With PBEsol ΔSCF on r2SCAN+rVV10 geometries, we obtain for a C atom (in C3H8HfN; bonded to 2 H, N and C) of the adsorbed product of the step O-H* + (O)2Hf(NEtMe)2* → (O)3Hf(NEtMe)* + HNEtMe (earlier: Hf(NEtMe)4 binds at O-H and loses NEtMe as HNEtMe, then the grafted group loses NEtMe as HNEtMe to another O-H) on amorphous SiO₂ surface with OH at an areal density of 4.1 nm⁻² (coverage 0.69 per nm²) (remark: not checked against measurements; one small patch, and a learned potential made the glass; the surface is metastable, as it has a lower form; the product may have lower forms) a C 1s chemical shift referenced to the carbon atom bonded to 2 H, N and C in the free tetrakis(ethylmethylamido)hafnium molecule of 0.50 eV.